Simulation summary

compound & space group & method & atomic volume [A^3/atom] \\
\hline
monoclinic Rb3(OH)3·2H2O & Pm & r²SCAN & 12.7 \\